DFT results

Within r2SCAN+rVV10, a nitrogen substitutional on sulfur (next to 1 Be and 3 Zn) in BeCdZn₂S₄ [R3m, no. 160] (1 out of 16) (remark: doubtful: it includes the strain energy of another functional's geometry) is found to have a substitution energy of 2.82 eV. Within HSEsol, TaNb5C3 [R3] (remark: doubtful: the average over energy may be far from the value at the Fermi level itself, and can even change the other way) is found to have a density of states within about 0.4 eV of the Fermi level of 0.264 states/eV per atom. Within BEEF-vdW, a neutral selenium-on-iodine antisite defect in Mo₃Se₃I [R3̄, no. 148] (28-atom supercell, elemental reference states) (remark: doubtful: it includes the strain energy of another functional's geometry) is found to have a formation energy of 0.18 eV. AgCu2Al [Pmmn] was studied in vdW-DF-C09, where its volume equals 13.6 Å³/atom.